Simulation summary

At the GGA-PBEsol level, rhombohedral Sr$_2$ScBiO$_6$ (R$\bar{3}$, no. 148) shows a D$_{calc}$ of 6.365 g cm⁻³, an average nearest-neighbor distance of 2.165 angstrom, a unit cell dimension a of 5.817 angstrom, a length of lattice vector c of 14.03 angstrom and an average Sr-site bond length (12 nearest neighbors) of 2.908 angstrom.
At the r²SCAN level, hexagonal Ti$_4$ZnInC$_2$ (P$\bar{6}$m2, no. 187) shows a D$_{calc}$ of 5.715 g cm⁻³, an average nearest-neighbor distance of 2.320 angstrom, a unit cell dimension a of 3.089 angstrom, a length of lattice vector c of 13.92 angstrom and an average Zn-site bond length (12 nearest neighbors) of 2.980 angstrom.
According to r²SCAN, cubic VCoSi (F$\bar{4}$3m, no. 216) ((001) in-plane biaxial strain of +0.8%) has a D$_{calc}$ of 5.822 g cm⁻³, an average nearest-neighbor distance of 2.338 angstrom, a shortest Co nearest-neighbour distance of 2.338 angstrom, a d$_{max}$ from Co to its first coordination shell of 2.338 angstrom and a strain along the (001) plane normal of -0.600 %.
At the r²SCAN level, monoclinic CGeSi$_6$ (Cm, no. 8) shows a D$_{calc}$ of 2.994 g cm⁻³, an average nearest-neighbor distance of 2.142 angstrom, a unit cell dimension a of 12.18 angstrom, a b-axis length of 3.663 angstrom, a length of lattice vector c of 6.391 angstrom and an angle between the a and c axes of the conventional cell of 99.98 degrees.
According to r²SCAN, Cs2SiAsP (Ima2) has a D$_{calc}$ of 3.812 g cm⁻³, an average nearest-neighbor distance of 2.813 angstrom, a unit cell dimension a of 6.318 angstrom, a b-axis length of 14.46 angstrom, a length of lattice vector c of 7.623 angstrom and an average distance d$_{avg}$ from P to the 2 nearest atoms of 2.285 angstrom.
At the r²SCAN level, tetragonal V$_8$Ir (I4/mmm, no. 139) shows a D$_{calc}$ of 8.361 g cm⁻³, an average nearest-neighbor distance of 2.558 angstrom, a unit cell dimension a of 8.957 angstrom, a length of lattice vector c of 2.969 angstrom and an average Ir-site bond length (14 nearest neighbors) of 2.768 angstrom.
According to r²SCAN, orthorhombic CsK$_3$Cu$_3$Ag (Pmm2, no. 25) has a D$_{calc}$ of 3.257 g cm⁻³, an average nearest-neighbor distance of 2.892 angstrom, a unit cell dimension a of 4.586 angstrom, a b-axis length of 5.023 angstrom, an average distance d$_{avg}$ from Cs to the 2 nearest atoms of 3.423 angstrom and an average distance d$_{avg}$ from K to the 2 nearest atoms of 3.297 angstrom.
According to r²SCAN, WCu3Al4 (Cmmm) has a D$_{calc}$ of 7.415 g cm⁻³, an average nearest-neighbor distance of 2.581 angstrom, a unit cell dimension a of 6.059 angstrom, a b-axis length of 12.53 angstrom, a length of lattice vector c of 2.845 angstrom and an average W-site bond length (8 nearest neighbors) of 2.687 angstrom.
At the r²SCAN level, cubic TaNiSi (F$\bar{4}$3m, no. 216) ((001) in-plane biaxial strain of -1%) shows a D$_{calc}$ of 10.06 g cm⁻³, an average nearest-neighbor distance of 2.430 angstrom, a shortest Ni nearest-neighbour distance of 2.430 angstrom, a d$_{max}$ from Ni to its first coordination shell of 2.430 angstrom and a strain along the (001) plane normal of 1.029 %.
According to r²SCAN, Cs2TlPO4 (Imm2) has a D$_{calc}$ of 5.469 g cm⁻³, an average nearest-neighbor distance of 2.031 angstrom, a unit cell dimension a of 6.003 angstrom, a b-axis length of 8.761 angstrom, a length of lattice vector c of 6.525 angstrom and an average Cs-site bond length (7 nearest neighbors) of 3.123 angstrom.
At the r²SCAN level, cubic NbWCr$_2$ (Fm$\bar{3}$m, no. 225) shows a D$_{calc}$ of 11.21 g cm⁻³, an average nearest-neighbor distance of 2.636 angstrom, a unit cell dimension a of 6.087 angstrom and an average Nb-site bond length (8 nearest neighbors) of 2.636 angstrom.
At the r²SCAN level, monoclinic Hf$_6$Al$_3$CN$_2$ (C2/m, no. 12) shows a D$_{calc}$ of 10.36 g cm⁻³, an average nearest-neighbor distance of 2.424 angstrom, a unit cell dimension a of 5.546 angstrom, a b-axis length of 9.606 angstrom, a length of lattice vector c of 7.408 angstrom and an angle between the a and c axes of the conventional cell of 104.4 degrees.